Calculated properties

1. Cl diffusion along the fcc Rh Σ3[1-10](112) STGB: RPBE (remark: the same calculation in r2SCAN missed its lab check) relative energy of substitutional Cl, referenced to the most stable Cl state there 0.00 eV, energy of the Cl_Rh–v_Rh pair above the most favourable Cl configuration there 0.59 eV, energy of interstitial or interstitialcy Cl above the most favourable Cl configuration there 0.95 eV